Computed values

Sc₂GeSe in R3̄m, No. 166 by DFT-LDA -> theoretical band gap 0.0 eV
NaSr2LaS4 in P2/m, neutral Sr vacancy (site 2 of 2), 32-atom cell by HISS -> theoretical widest band gap in the vicinity of the Fermi level 1.788 eV, theoretical E_gap (HOMO-LUMO) 0.544 eV, total spin moment per cell 2 μ_B, maximum spin magnetic moment on a single atom 0.438 μ_B
Ag₂RuBr₆ in R3̄, No. 148, freestanding sheet, number of layers: 2 by DFT-LDA -> maximum spin magnetic moment on a single atom 1.170 μ_B
La₂Pt₆Zn in P3̄m1, No. 164, (0001) slab, film thickness 12.1 Å by r2SCAN meta-GGA -> surface energy σ 0.9 J/m²
WInO₄ in Cmmm, No. 65, (010) slab, film thickness 7.0 Å by HSEsol (remark: doubtful: it includes the strain energy of another functional's geometry) -> surface energy σ 0.9 J/m²
CuGe₂P₃ in Imm2, No. 44, (010) slab, film thickness 11.3 Å by r2SCAN meta-GGA -> surface energy σ 0.9 J/m²
Sr2LiPd4Sb3 in P-4m2 by DFT (PBEsol) -> cell volume per atom 22 Å³ per atom
TaZn₇ in Fm3̄m, No. 225 by HSE03 -> density of states within about 0.4 eV of the Fermi energy 0.261 states/eV per atom
Hf₃SnSe₆Te₂ in Cm, No. 8 by r²SCAN+D3(BJ)+SOC -> density of states within about 0.4 eV of the Fermi energy 0.164 states/eV per atom
CsHg₂InSe₄ in I222, No. 23, S atom occupying a Se lattice site, 1 out of 16 by r2SCAN meta-GGA -> ΔE_sub 0.0 eV
FeSnPb2O6 in R3 by HSE03 (remark: doubtful: the run may have ended in a false, metastable or unconverged electronic or spin state) -> maximum spin magnetic moment on a single atom 1.952 μ_B
orthorhombic magnesium tin nitride, (100) slab, film thickness 14.8 Å by HISS -> EA 3.8 eV
Sc₄SbTeSeS in P2/m, No. 10 by HSE06 hybrid DFT -> bulk elastic modulus 82 GPa
VRh₃ in Pm3̄m, No. 221 by r2SCAN meta-GGA -> density of states within about 0.4 eV of the Fermi energy 0.675 states/eV per atom
MgLa2CoC in P4/mmm, Si substituting for C, 1 in 6 by r2SCAN meta-GGA -> density of states within about 0.4 eV of the Fermi energy 0.668 states/eV per atom
Sr2TiAlO6 in Fm-3m, Y substituting for Sr, 1 in 8 by r2SCAN meta-GGA -> density of states within about 0.4 eV of the Fermi energy 0.379 states/eV per atom